Calculated properties

With r2SCAN, we obtain for Zr₄ScSe₈ [R3̄m] an atomic volume of 24 Å^3/atom.
Calculations on a Gaᵢ center in CuAu-type GaInP₂ with r2SCAN with HSE06 band edges (remark: further charges may be stable) yield a charge-state transition level (3+/2+) referenced to the VBM of 0.31 eV, a charge-state transition level (3+/2+) under the CBM of 1.44 eV, a charge-state transition level (2+/+) referenced to the VBM of 0.57 eV, a charge-state transition level (2+/+) under the CBM of 1.18 eV, a charge-state transition level (+/0) referenced to the VBM of 1.74 eV and a charge-state transition level (+/0) under the CBM of 0.01 eV.
Calculations on the (100) surface of LaAgIn5 [P4/mmm] (ending in LaAgIn2 over 3 In) with r2SCAN yield a workfunction of 3.5 eV.
Calculations on HgGeBr₄ [C2/m] with r2SCAN+rVV10 yield an atomic volume of 29 Å^3/atom.
Calculations on a Sn_Sb center in BaSb₂B₂O₇ [R32] with r2SCAN with HSE06 band edges yield a number of singly occupied orbitals in the +1 charge state of 0.00, a number of singly occupied orbitals in the 0 charge state of 1 and a number of singly occupied orbitals in the -1 charge state of 0.00.
With r2SCAN+rVV10, we obtain for ZrTeS₄ [C2/m] an E_exf per unit area of 17.1 meV Å⁻², an exfoliation energy of 70 meV per atom and a monolayer ionization energy of 6.21 eV.
Calculations on Ta on Na's site in NaTa3O8 [Ibam] with r2SCAN with HSE06 band edges (remark: further charges may be stable) yield an emission linewidth at room temperature for hole capture by the +3 charge state of 0.67 eV.
Calculations on Ni on Sn's site in Zn2Sn2AsP3 [C2] with r2SCAN with HSE06 band edges (remark: further charges may be stable) yield an emission linewidth at room temperature for hole capture by the -2 charge state of 0.21 eV.
Calculations on the (101̄2) face of Cd₂SrAs₂ [P3̄m1] (half a layer of Sr termination above Cd, from the bulk band edges) with r2SCAN+rVV10 yield an ionisation energy of 3.5 eV.
With r2SCAN+rVV10, we obtain for TiTeS [R3̄m] a distance between the nearest titanium and sulfur atoms of 2.40 Å and a distance between the nearest titanium and tellurium atoms of 2.79 Å.
Calculations on the (011̄8) face of TeSe₂ [R3̄m] (Se termination above Te, from the bulk band edges) with HSE06 yield an electron affinity of 4.8 eV.
Calculations on a V_Ge center in Rh₂BaGe₄S₆ [Pbca] (8c site at fractional coordinates (0.08, 0.62, 0.92), growth optimized for forming this defect) with r2SCAN with HSE06 band edges (remark: further charges may be stable) yield an E_form (EF at midgap) of 1.46 eV.